Computed values

At the PBEsol with ACBN0's U's level, Ba<sub>3</sub>Mn<sub>2</sub>As<sub>2</sub>Te<sub>2</sub> [I4/mmm, tetragonal] shows an average p-shell U value of the most electronegative anion from the ACBN0 functional of 1.6 eV.